{"compound": "monoclinic zirconium dioxide", "system": "Te substituting for O (Te_O), O sublattice position coordinated by 3 Zr atoms, mean separation 2.09 Å, total spin magnetization 0 μB (charge state +2), 1 μB (charge state +1), metastable state of the +1 defect", "method": "r2SCAN + one-dimensional multiphonon theory with HSE06 coupling", "remark": "it has rearranged away from the named sites; one charge is never the lowest (negative U); the host also self-traps holes; such values missed their lab check badly, and real capture can be far faster", "direct non-radiative multiphonon capture cross-section for holes at 300 K, defect initially in charge state +1 [cm²]": 3.5e-21}